Simulation summary

formula & space group & system & functional & remark & result \\
\hline
tetragonal AlHf$_2$Zn & P4/mmm & - & DFT-HSE06 & doubtful: it includes the strain energy of another functional's geometry & energy relative to the Pmmm phase 4.57 meV/atom \\
monoclinic CuO$_2$Pt & P2/m & keeping the PtAgO$_2$ lattice & DFT-PBEsol & doubtful: the gap is so narrow that the bands may be crossed or inverted & computed smallest valence-to-conduction band gap at the same k-point 0.364 eV \\
rhombohedral AgCs$_3$K$_2$Sb$_2$ & R$\bar{3}$m & -2.4% biaxial strain parallel to (10$\bar{1}$0) & AM05 & - & harmonic mean of the directional hole effective masses 1.151 m_0 \\
cubic AlAuCu$_2$ & F$\bar{4}$3m & - & DFT-PBEsol & - & atomic volume 13.6 Å³ per atom \\
CsCuF6 & R-3 & +1% biaxial strain in the (10-10) plane & DFT-PBEsol & - & atomic volume 16.4 Å³ per atom \\
tetragonal Li$_4$MnPd$_5$ & P4/mmm & - & MS-B86bl & not the ground state & net magnetic moment μ 0.47 μB/atom \\
monoclinic C$_2$H$_7$NS & Cc & at 4.5 GPa & HSEsol & - & computed band-gap energy 5.08 eV \\
orthorhombic Pt$_3$V$_2$ & Cmcm & - & HSE03 & - & atomic volume 14.1 Å³ per atom \\
tetragonal BiHgSn & I4mm & - & DFT-HSE06 & - & electronic density of states near the Fermi level (within about 0.2 eV) 0.401 states/eV per atom \\
Y3RhAgPdGa3 & P-6 & +0.75% uniaxial strain along [11-20] & DFT-r2SCAN & - & atomic volume 19.9 Å³ per atom \\
rhombohedral CdMgO$_4$Zn$_2$ & R3m & +1% biaxial strain parallel to (11$\bar{2}$0) & DFT-r2SCAN & - & atomic volume 13.0 Å³ per atom \\
NaLa2TlSe4 & P2/m & - & PBE0 & - & computed band-gap energy 2.73 eV \\